Within r2SCAN+rVV10, In2NCl2 (space group C2/m) is found to have an average partial charge on indium by Bader partitioning of 0.71 e, an average partial charge on nitrogen by Bader partitioning of -0.04 e and an average partial charge on chlorine by Bader partitioning of -0.69 e. Within r2SCAN+rVV10, Cs2NaGdI6 (space group Fm-3m) is found to have an average partial charge on cesium by Bader partitioning of 0.87 e, an average partial charge on sodium by Bader partitioning of 0.86 e, an average partial charge on gadolinium by Bader partitioning of 1.87 e and an average partial charge on iodine by Bader partitioning of -0.74 e. Within r2SCAN, Rb3NaZn2H8 (space group P-3m1) is found to have an average partial charge on rubidium by Bader partitioning of 0.81 e, an average partial charge on sodium by Bader partitioning of 0.84 e, an average partial charge on zinc by Bader partitioning of 0.62 e and an average partial charge on hydrogen by Bader partitioning of -0.56 e. Within r2SCAN+rVV10, AgSb2 (space group P2_1/c) is found to have an average partial charge on silver by Bader partitioning of -0.03 e and an average partial charge on antimony by Bader partitioning of 0.02 e. Within r2SCAN+rVV10, ordered Na0.5Li0.5AgCl2 (space group Pmn2_1) is found to have an average partial charge on sodium by Bader partitioning of 0.88 e, an average partial charge on lithium by Bader partitioning of 0.92 e, an average partial charge on silver by Bader partitioning of 0.60 e and an average partial charge on chlorine by Bader partitioning of -0.75 e. Within r2SCAN, CaNi2Sn3 (space group C2/m) is found to have an average partial charge on calcium by Bader partitioning of 1.40 e, an average partial charge on nickel by Bader partitioning of -0.56 e and an average partial charge on tin by Bader partitioning of -0.09 e. Within r2SCAN, Y2Rh2Ag (space group P4/mbm) is found to have an average partial charge on yttrium by Bader partitioning of 1.66 e, an average partial charge on rhodium by Bader partitioning of -1.37 e and an average partial charge on silver by Bader partitioning of -0.59 e. Within r2SCAN, GdLuCu2O2S2 (space group P4mm) is found to have an average partial charge on gadolinium by Bader partitioning of 2.06 e, an average partial charge on lutetium by Bader partitioning of 2.15 e, an average partial charge on copper by Bader partitioning of 0.42 e, an average partial charge on oxygen by Bader partitioning of -1.37 e and an average partial charge on sulfur by Bader partitioning of -1.16 e.